Within r2SCAN-D4//ωB97X-D3(BJ), the gas-phase ion-pair formation e⁻ + TaEtCl4 → TaCl4⁻ + C2H5⁺ + e⁻ (remark: not checked against measurements; a ground state's spin is unsure) is found to have a thermochemical threshold energy at 0 K of 8.70 eV. Within r2SCAN-D4//ωB97X-D3(BJ), the ionizing electron collision that splits a free CI molecule to give I + C⁺ + 2e (remark: not checked against measurements) is found to have a thermochemical threshold energy at 0 K of 14.55 eV. the gas-phase dissociative ionization e⁻ + WOCl4(NCMe) → WOCl3(NCMe)⁺ + Cl + 2 e⁻ (NCMe: acetonitrile) was studied in PBE0-D3(BJ)//ωB97X-D3(BJ) (remark: not checked against measurements), where its thermochemical threshold energy at 0 K equals 9.97 eV. Within r2SCAN-D4//ωB97X-D3(BJ), the gas-phase dissociative ionization e⁻ + Ta(SH)5 → Ta(SH)4 + SH⁺ + 2 e⁻ (remark: not checked against measurements) is found to have a thermochemical threshold energy at 0 K of 12.92 eV. ion-pair production in the gas phase (e + YOF → YO⁺ + F⁻ + e) was studied in CCSD(T)//ωB97X-D3(BJ) (remark: not checked against measurements), where its thermochemical threshold energy at 0 K equals 8.65 eV. the gas-phase ion-pair formation e⁻ + Si(iPr)Cl3 → Si(iPr)Cl2⁺ + Cl⁻ + e⁻ was studied in B2GP-PLYP-D3(BJ)//ωB97X-D3(BJ) (remark: not checked against measurements), where its thermochemical threshold energy at 0 K equals 8.29 eV. Within B2GP-PLYP-D3(BJ)//ωB97X-D3(BJ), the gas-phase ion-pair formation e⁻ + MoMeF3 → MoF3⁻ + CH3⁺ + e⁻ (remark: not checked against measurements; a ground state's spin is unsure) is found to have a thermochemical threshold energy at 0 K of 10.82 eV. the gas-phase dissociative ionization e⁻ + C2H3F → CHF=CH + H⁺ + 2 e⁻ (parent molecule: fluoroethylene) was studied in r2SCAN-D4//ωB97X-D3(BJ), where its thermochemical threshold energy at 0 K equals 18.29 eV. the gas-phase ion-pair formation e⁻ + nPrCOOH → CH3CH2CH2CO⁺ + OH⁻ + e⁻ (parent molecule: butyric acid) was studied in ωB97M-V//ωB97X-D3(BJ) (remark: not checked against measurements), where its thermochemical threshold energy at 0 K equals 9.54 eV. the gas-phase dissociative ionization e⁻ + Al(C5Me5)Me2 → AlMe2⁺ + C5Me5 + 2 e⁻ was studied in r2SCAN-D4//ωB97X-D3(BJ) (remark: not checked against measurements), where its thermochemical threshold energy at 0 K equals 9.28 eV. the gas-phase dissociative ionization e⁻ + Ta(iPr)F4 → Ta(iPr)F3⁺ (rearranged) + F + 2 e⁻ was studied in B2GP-PLYP-D3(BJ)//ωB97X-D3(BJ) (remark: not checked against measurements), where its thermochemical threshold energy at 0 K equals 12.73 eV. the gas-phase dissociative electron attachment e⁻ + AlMe3(PMe3) → AlMe3⁻ + PMe3 was studied in r2SCAN-D4//ωB97X-D3(BJ) (remark: not checked against measurements), where its thermochemical threshold energy at 0 K equals 0.91 eV. Within B2GP-PLYP-D3(BJ)//ωB97X-D3(BJ), the gas-phase dissociative ionization e⁻ + ZnEt(NHMe) → Zn(NHMe) + C2H5⁺ + 2 e⁻ (remark: not checked against measurements) is found to have a thermochemical threshold energy at 0 K of 11.00 eV. the dipolar dissociation (DD) channel e⁻ + Ru(OAc)2 → [OAc]⁻ + [Ru(OAc)]⁺ + e⁻ (gas phase) was studied in r2SCAN-D4//ωB97X-D3(BJ) (remark: not checked against measurements), where its thermochemical threshold energy at 0 K equals 8.84 eV. Within B2GP-PLYP-D3(BJ)//ωB97X-D3(BJ), the gas-phase dissociative electron attachment e⁻ + BCl2(OEt) → BCl2 + OEt⁻ (remark: not checked against measurements) is found to have a thermochemical threshold energy at 0 K of 4.20 eV. Within r2SCAN-D4//ωB97X-D3(BJ), the gas-phase ion-pair formation e⁻ + Ni(MeCp)H → Ni(MeCp)⁺ + H⁻ + e⁻ (remark: not checked against measurements; a ground state's spin is unsure) is found to have a thermochemical threshold energy at 0 K of 8.89 eV. the gas-phase dissociative electron attachment e⁻ + GeH2(iPr) → GeH(iPr) + H⁻ was studied in PBE0-D3(BJ)//ωB97X-D3(BJ) (remark: not checked against measurements), where its thermochemical threshold energy at 0 K equals 1.83 eV. the gas-phase dissociative ionization e⁻ + Co(iPr-amd) → Co + iPr-amd⁺ (rearranged) + 2 e⁻ (iPr-amd: N,N'-diisopropylacetamidinato) was studied in PBE0-D3(BJ)//ωB97X-D3(BJ) (remark: not checked against measurements), where its thermochemical threshold energy at 0 K equals 8.57 eV. the gas-phase dissociative electron attachment e⁻ + AlCpH2 → AlH2 + Cp⁻ was studied in B2GP-PLYP-D3(BJ)//ωB97X-D3(BJ) (remark: not checked against measurements), where its thermochemical threshold energy at 0 K equals 1.54 eV. the gas-phase dissociative electron attachment e⁻ + VO(OMe) → VO⁻ + OCH3 was studied in B2GP-PLYP-D3(BJ)//ωB97X-D3(BJ) (remark: not checked against measurements; spin-contaminated), where its thermochemical threshold energy at 0 K equals 3.04 eV. Within ωB97M-V//ωB97X-D3(BJ), the gas-phase ion-pair formation e⁻ + ZnMePh → ZnMe⁺ + Ph⁻ + e⁻ (remark: not checked against measurements) is found to have a thermochemical threshold energy at 0 K of 9.69 eV. Within r2SCAN-D4//ωB97X-D3(BJ), the gas-phase dissociative ionization e⁻ + GaMe2Et → GaMeEt⁺ + CH3 + 2 e⁻ (remark: not checked against measurements) is found to have a thermochemical threshold energy at 0 K of 8.89 eV. Within ωB97M-V//ωB97X-D3(BJ), the gas-phase dissociative ionization e⁻ + Se(NEtMe)(OH) → Se(OH)⁺ + NEtMe + 2 e⁻ (remark: not checked against measurements) is found to have a thermochemical threshold energy at 0 K of 11.32 eV. Within B2GP-PLYP-D3(BJ)//ωB97X-D3(BJ), the BBr2BBr + Br⁺ + 2e⁻ channel in the electron ionization of gas-phase B2Br4 (parent molecule: diboron tetrabromide) (remark: not checked against measurements) is found to have a thermochemical threshold energy at 0 K of 15.56 eV. Within PBE0-D3(BJ)//ωB97X-D3(BJ), the gas-phase dissociative electron attachment e⁻ + SnMe2(OH) → SnMe2⁻ + OH (remark: not checked against measurements) is found to have a thermochemical threshold energy at 0 K of 2.02 eV. the gas-phase dissociative electron attachment e⁻ + HfCl(OMe)3 → HfCl(OMe)2⁻ + OCH3 was studied in ωB97M-V//ωB97X-D3(BJ) (remark: not checked against measurements), where its thermochemical threshold energy at 0 K equals 4.53 eV. Within r2SCAN-D4//ωB97X-D3(BJ), the gas-phase dissociative electron attachment e⁻ + AlMe2(OMe) → AlMe2 + OCH3⁻ (remark: not checked against measurements) is found to have a thermochemical threshold energy at 0 K of 3.33 eV. the electron-attachment-induced cleavage of vapor-phase TiF3(NH2) into neutral TiF2(NH2) and the atomic fluorine anion was studied in r2SCAN-D4//ωB97X-D3(BJ) (remark: not checked against measurements), where its thermochemical threshold energy at 0 K equals 2.73 eV. Within B2GP-PLYP-D3(BJ)//ωB97X-D3(BJ), the gas-phase dissociative electron attachment e⁻ + TiF4(NCMe) → TiF3(NCMe)⁻ + F (NCMe: acetonitrile) (remark: not checked against measurements; a ground state's spin is unsure) is found to have a thermochemical threshold energy at 0 K of 4.61 eV. Within PBE0-D3(BJ)//ωB97X-D3(BJ), the gas-phase ion-pair formation e⁻ + AsH2(NHtBu) → AsH(NHtBu)⁺ + H⁻ + e⁻ (remark: not checked against measurements) is found to have a thermochemical threshold energy at 0 K of 8.91 eV. the gas-phase dissociative electron attachment e⁻ + LaBr2 → LaBr⁻ + Br was studied in r2SCAN-D4//ωB97X-D3(BJ) (remark: not checked against measurements), where its thermochemical threshold energy at 0 K equals 3.66 eV. Within PBE0-D3(BJ)//ωB97X-D3(BJ), the gas-phase dissociative ionization e⁻ + CNMe → CH2NC + H⁺ + 2 e⁻ (parent molecule: methyl isocyanide) is found to have a thermochemical threshold energy at 0 K of 17.49 eV.